intermetallic La$_{3}$Ga$_{3}$Al$_{8}$ [Immm], substitutional Si on the Ga site (10-fold site), 1 out of 9 / GGA-PBEsol / cell parameter a 4.439 angstrom / lattice parameter b 10.10 angstrom / c-axis length 12.77 angstrom / average of the 10 shortest interatomic distances from the doping site 2.940 angstrom / lattice volume change on a per-atom basis -0.324 %
barium iridium trioxide(10$\bar{1}$0) slab [P6$_{3}$mc], 9.9 Å thick film / r²SCAN / surface energy γ 0.5 J/m2
intermetallic TaFeRhZn(110) slab [F$\bar{4}$3m], 4.2 Å thick film / PBEsol+DMFT / max. long-lived d moment (PM state) 1.255 μB / largest instantaneous d-electron local moment 2.087 μB / quasiparticle mass renormalization 2.437
cubic monocalcium silicate perovskite, substitutional Ta on the Ca site, 1 out of 8 / r²SCAN+D3(BJ) (remark: doubtful: the cell's symmetry or starting geometry may have kept it from a lower structure) / substitutional energy 9.9 eV
double perovskite OsYBa$_{2}$O$_{6}$ / OFR2 (remark: not the ground state; doubtful: it includes the strain energy of another functional's geometry) / ΔH$_{f}$ -2.6 eV per atom
intermetallic Zr$_{3}$Pd$_{3}$Zn$_{2}$Al [Amm2] / r²SCAN / cell parameter a 3.498 angstrom / lattice parameter b 12.55 angstrom / c-axis length 7.126 angstrom
NiTaO4 [I41md], (110) surface, 11.6 Å film / r²SCAN / largest single-site spin moment (m$_{max}$) 1.057 μB
calcium gold antimonide CaAuSb [P6$_{3}$mc], (11$\bar{2}$0) surface plane, 7.0 Å thick film / HSE (remark: doubtful: it includes the strain energy of another functional's geometry) / surface energy γ 0.7 J/m2
iron sesquioxide [R$\bar{3}$c] / r²SCAN (remark: doubtful: the run may have ended in a false, metastable or unconverged electronic or spin state) / total magnetic moment per atom 0.4 Bohr magnetons per atom [experiment: saturation moment per atom 0.002 μB (α (hematite), in a saturating field, along perpendicular to [111], weak ferromagnetic moment of canted antiferromagnet)]
intermetallic Ba$_{8}$RhPtAg$_{2}$ [P2/m], neutral Rh-on-Ag antisite defect, 24-atom simulation cell / r²SCAN / density of states within about 0.4 eV of the Fermi energy 0.594 states/eV per atom
Sn$_{2}$SbSe$_{4}$(100) slab [Fdd2], 10.4 Å thick film / r²SCAN / density of states within about 0.2 eV of the Fermi energy 0.242 states/eV per atom
Ge$_{2}$SiN$_{4}$ [I4$_{1}$/amd], substitutional Ga on the Ge site, 1 out of 8 / r²SCAN (remark: doubtful: the moment doesn't fit the electron count, so bands are partly filled on this k-mesh) / theoretical widest band gap in the vicinity of the Fermi level 1.944 eV / theoretical highest occupied to lowest unoccupied eigenvalue gap 0.000 eV
SiGe [Cm], (010) surface, 7.9 Å film, hydrogen-capped / HSE06@PBE / IP 4.9 eV
Y$_{6}$Si$_{2}$PTe$_{3}$ [C2/m], neutral Si-site vacancy, 36-atom simulation cell / r²SCAN+SOC / density of states within about 0.4 eV of the Fermi energy 0.310 states/eV per atom
rubidium potassium gold antimonide RbKAuSb [Amm2], substitutional Ni on the Au site, 1 out of 8 / BLYP / theoretical highest occupied to lowest unoccupied eigenvalue gap 0.000 eV
intermetallic La$_{2}$Pd$_{2}$Cu(100) slab [Immm], 6.8 Å thick film / HISS+SOC / density of states within about 0.2 eV of the Fermi energy 0.677 states/eV per atom
calcium gold copper germanide Ca$_{2}$AuCu$_{3}$Ge$_{4}$ [P$\bar{4}$m2], neutral Ca-site vacancy, 30-atom simulation cell / HSE / density of states within about 0.4 eV of the Fermi energy 0.358 states/eV per atom
Pt2PdSi4 [R-3m], neutral Si vacancy (6-fold site), 28-atom cell / r²SCAN / density of states within about 0.4 eV of the Fermi energy 0.295 states/eV per atom
intermetallic Ca$_{4}$Au$_{5}$In(110) slab [P4/mmm], 10.1 Å thick film / HISS / vacuum work function 3.1 eV
strontium cobalt gold nitride Sr$_{2}$CoAuN [P4/mmm], neutral Au-on-Sr antisite defect, vs. pure elements, 30 atoms/cell / HSE (remark: doubtful: it includes the strain energy of another functional's geometry) / E$_{form}$ 2.3 eV
zirconium titanium cobalt phosphide ZrTi$_{2}$Co$_{6}$P$_{6}$ [Fmmm] / optPBE-vdW (remark: doubtful: it includes the strain energy of another functional's geometry) / ΔH$_{f}$ -0.7 eV per atom
fergusonite lanthanum orthoniobate [C2/c], substitutional Au on the Nb site, 1 out of 4 / GGA-PBEsol (remark: doubtful: the cells may differ in a second way, such as a distortion that only some of them made, so their differences needn't come from the stated change) / substitutional energy 11.4 eV
SrMgZn2Ge2 [P-3m1], (11-20) surface, 4.3 Å film / r²SCAN+SOC / vacuum work function 3.9 eV
intermetallic FePd$_{5}$Cu$_{6}$(001) slab [Immm], 17.2 Å thick film / GAM / vacuum work function 4.6 eV
magnesium yttrium nickel silicide MgYNi$_{2}$Si$_{2}$ [P$\bar{3}$m1], (11$\bar{2}$0) surface plane, 6.0 Å thick film / GGA-PBEsol / vacuum work function 4.2 eV
Sn3Si3N8 [C2], Al substituting for Si (site 2 of 2), 1 in 6 / BEEF-vdW / theoretical widest band gap in the vicinity of the Fermi level 1.330 eV / theoretical highest occupied to lowest unoccupied eigenvalue gap 0.000 eV
Ba2NiOsO6 [Fm-3m], N substituting for O, 1 in 24 / GGA-PBEsol / substitutional energy 2.7 eV
Al5GaSi6P6 [Cm] / r²SCAN / m$_{h}$* (harmonic average over directions) 0.315 m0 / ΔH$_{mix}$ relative to AlSiP (R3m) and GaSiP (R3m) -2.655 meV per atom
intermetallic Cu$_{9}$Al$_{2}$In [Immm] / PET-OMat-S (machine-learned potential) / bulk modulus K 124 GPa
SnCa$_{2}$S$_{3}$O [Pmc2$_{1}$] / HSE / average S nearest-neighbor distance 2.515 angstrom
SrCaAuAl [Amm2], (010) surface, 6.5 Å film / HSE (remark: doubtful) / density of states within about 0.2 eV of the Fermi energy 0.750 states/eV per atom
intermetallic TiIr$_{2}$(010) slab [Cmmm], 11.8 Å thick film / TM / vacuum work function 5.0 eV